DFT results

* Ag2ZnSiSeS3 [Cm]: r²SCAN volume 22 Å³/atom
* ordered Sr₀.₇₅Ca₀.₂₅O [Pm-3m]: r2SCAN (on a learned potential's structures, which DFT didn't relax again where its forces were small, with any size correction from that potential's own relaxations) migration barrier for interstitial H in all three directions 0.478 eV
* GaAl2P3 [Cc]: HSE06 computed least direct gap 2.61 eV
* ZrSc₂O (100) surface [Cmmm]: r²SCAN surface energy 1.3 J/m2
* SnLa₆O₁₂ [P-1]: r²SCAN density 6.13 g/cm³, cohesive energy 6.37 eV/atom
* SrGe₂O₅ [Cmce]: derived from a search for surface states (r2SCAN) share of the crystal's semilocal gap that the face keeps 100 %
* 1T-molybdenum disulfide: optB86b-vdW barrier to sliding 2.62 meV/Å², barrier to sliding, at the harder gap if there are two 2.62 meV/Å²
* orthorhombic perovskite cesium calcium iodide: HSE06 computed least direct gap 4.60 eV
* Ir₂La [Fd-3m], neutral Ir vacancy: r²SCAN change of the net moment by a vacancy 0.00 μB
* CoScSi [P-62m]: PBEsol formation energy -0.8 eV/atom
* Nb₃S₄ [P6₃/m]: r²SCAN shear modulus 52 GPa, Young's modulus 133 GPa
* ZnCa₅O₆ [C2/m]: HSE06 magnetic moment 0.0 μB/atom